First-principles data

rhombohedral BiSe₃Y in R3m by r²SCAN+rVV10 → density ρ 6.22 g/cm^3, atomization energy per atom 4.28 eV/atom
monoclinic F₆Mn₂Na in Pc by r²SCAN+U → density ρ 3.47 g/cm^3, N(E_F) 0.128 per eV per atom